Simulation summary

[r2SCAN] V4Si (Pmn2_1): E_form = -0.4 eV per atom
[r2SCAN+rVV10] Cu3VP2 (Cm): E_form = -0.3 eV per atom
[r2SCAN] cubic Ni3B7O13Br: E_form = -2.2 eV per atom
[r2SCAN] Fe4TaP2 (P4_2/mnm): E_form = -0.4 eV per atom
[r2SCAN+rVV10] Al2TeS4 (I4/m): E_form = -0.9 eV per atom
[r2SCAN+rVV10] GeBPO5 (Pmmn): E_form = -2.0 eV per atom
[r2SCAN+rVV10] Ta2Ag2Se5 (P1): E_form = -0.6 eV per atom
[r2SCAN+rVV10] WP2Se7 (P-1): E_form = -0.2 eV per atom
[r2SCAN+rVV10] Te2S6 (Fddd), ISPIN = 1: E_form = 0.1 eV per atom
[r2SCAN] Th5NiN4 (R3m): E_form = -1.3 eV per atom
[r2SCAN] SrRbBr3 (Cmcm): E_form = -2.3 eV per atom
[r2SCAN+rVV10] Sn3InSb (C2/m): E_form = 0.0 eV per atom
[r2SCAN+rVV10] SnTi2O6 (P6_3/mcm): E_form = -2.8 eV per atom
[r2SCAN] ScTi2Mn (Immm): E_form = 0.0 eV per atom
[r2SCAN+rVV10] CaI2 (P42/mnm): E_form = -1.8 eV per atom [lab value: CaI2 (CdI2 type, P-3m1): formation enthalpy -127.8 kcal/mol (298 K)]
[r2SCAN] Ga5Cu2O2N (Cc): E_form = -0.8 eV per atom
[r2SCAN] IrFe3Ti2Si2 (Pn-3m): E_form = -0.6 eV per atom
[r2SCAN] Fe5Nb2Zr (P6_3mc): E_form = 0.0 eV per atom
[r2SCAN] CaAgTe2 (P1): E_form = -1.0 eV per atom
[r2SCAN+rVV10] CuSeO3 (P-1): E_form = -0.8 eV per atom [lab value: CuSeO3 (phase not stated): formation enthalpy -386.9 kJ/mol (single crystal, 298.15 K, solution calorimetry)]
[r2SCAN] YSm2LiTe5 (C2/c): E_form = -1.6 eV per atom
[r2SCAN] CoBiBa2O6 (I4/mmm): E_form = -2.0 eV per atom
[r2SCAN+rVV10] Cs2KEuF6 (Fm-3m): E_form = -3.4 eV per atom
[r2SCAN+U] Cu2FeGa3O8 (C2/m): E_form = -1.7 eV per atom